[PET-OMat-S (machine-learned potential)] L12 LaPd₃: shear modulus (Hill average) = 45.08 GPa, Young's modulus (Hill average) = 118.6 GPa, elastic constant C11 = 161.5 GPa, elastic constant C12 = 79.86 GPa, elastic constant C44 = 48.17 GPa, Poisson's ratio (Hill average) = 0.315
[PBE] SbSe₄V, nanosheet, in-plane uniaxial ε = -1.6%, ⊥ shortest lattice translation: work function = 5.30 eV
[PBEsol] O₉Pb₃Ti₂Zr (space group P4mm, #99) (remark: doubtful: it relaxed to a cell whose proportions differ from the given one's by over 8%): hole mass (harmonic mean over directions) = 0.495 m_e
[PBE] HfMoN₂ (space group P3̄m1, #164): formation energy = -0.84 eV/atom